Computed values

| compound | space group | case | functional | remark | result |
|---|---|---|---|---|---|
| Q³ α-cristobalite SiO2(101) surface (4.9 SiOH nm⁻²) | - | band of the bend of OH bonded to Si (mixed with the Si-O stretch of OH bonded to Si; motion of the slab's own bonds; one mode per cell) at the reacting site before the step O-H* + HfCp(NMe2)3 → O-Hf(NMe2)3* + CpH, simulation cell of 1.6 nm² | r²SCAN+rVV10 | not checked against measurements | infrared intensity (per cell, field normal to the surface) 2.2 km/mol |
| SiHCl2 on Si-precovered (14.4 Si/nm²) Ru/Si-terminated CsCl-type RuSi(110) | - | A = 0.97 nm² | RPBE//rev-vdW-DF2 | the same calculation in rev-vdW-DF2 missed its lab check on clean surfaces | formation energy (against HCl(g), SiH4(g) and H2(g)) -1.44 eV; change in adsorption energy from the clean surface (positive if weaker) 0.72 eV |
| theta-Al2O3 | C2/m | Hf on Al's site next to interstitial H, charge +1, spin 1/2, on the Al site with 6 O at a mean 1.93 Å, about Cs symmetry, nucleus: H with 1 O at 1.09 Å and 1 Hf at 2.48 Å, part of the defect and with the most spin | HSE06 | this charge is never the stable one | principal ¹H hyperfine value (smallest in size) 101 MHz; principal ¹H hyperfine value (middle in size) 109 MHz; principal ¹H hyperfine value (largest in size) 184 MHz |
| AlCl3* → AlCl2* + Cl* on Al/Ir-terminated IrAl(110) with 2.9 preadsorbed PF3 per nm² | - | A = 1.02 nm² | rev-vdW-DF2 | this method missed its lab check on clean surfaces' barriers | activation barrier from the adsorbed reactant 0.33 eV; energy of the transition state relative to the gas-phase reactant -1.73 eV |